{"compound": "unsupported (101) nanosheet comprising 8 cationic layers of orthorhombic Pbcn-Hf0.5Zr0.5O2", "system": "indices based on a 4.9 × 5.7 × 5.2 Å unit cell, layered Hf/Zr ordering, 3 adsorbed H2O per face, 41 Å² surface cell", "method": "one-shot HSE06 on r²SCAN+rVV10 orbitals and geometries", "remark": "not checked against measurements; sensitive to the arrangement of H; the k-mesh can miss a band edge", "average ionization potential of the two surfaces [eV]": 7.00, "electron affinity averaged over both surfaces [eV]": 0.73, "computed Eg (counting any surface states) [eV]": 6.27}